First-principles data

the reaction cyclo[CH2CH2CH2CHCH2CH2CHCH]* → cod* + H* on Rh(211), cod: 1,5-cyclooctadiene by rev-vdW-DF2 => transition-state C–H bond length for the bond being broken 1.51 Å, magnitude of the imaginary vibrational wavenumber at the saddle point, slab kept rigid 826 cm-1, net Bader charge of the adsorbate at the transition state -0.01 e, ZPE correction to the forward barrier -0.08 eV
CH3C(CH2)CHC(CH2)CH2* + O* → CH3C(CH)CHC(CH2)CH2* + OH* on Ru(10-15) by rev-vdW-DF2 => transition-state C–H bond length for the bond being broken 1.57 Å, forming H-O bond distance at the TS 1.25 Å, magnitude of the imaginary vibrational wavenumber at the saddle point, slab kept rigid 1643 cm-1, net Bader charge of the adsorbate at the transition state -1.37 e, ZPE correction to the forward barrier -0.20 eV
reaction Mo((CH3)3CN)2(N(CH3)2)2* + O* → Mo((CH3)3CN)2(CH3NCH2)(N(CH3)2)* + OH* on Mo(110) precovered with 9.1 O per nm², periodic surface cell of 1.75 square nanometres by rev-vdW-DF2 => transition-state C–H bond length for the bond being broken 1.46 Å, forming H-O bond distance at the TS 1.22 Å, magnitude of the imaginary vibrational wavenumber at the saddle point, slab kept rigid 1324 cm-1, net Bader charge of the adsorbate at the transition state -1.84 e, ZPE correction to the forward barrier -0.13 eV
CH2CHCHC(ads) → CHCHCHC(ads) + H(ads) on the Ir(211) surface by rev-vdW-DF2 => transition-state C–H bond length for the bond being broken 1.43 Å, magnitude of the imaginary vibrational wavenumber at the saddle point, slab kept rigid 636 cm-1, net Bader charge of the adsorbate at the transition state -0.45 e, ZPE correction to the forward barrier -0.12 eV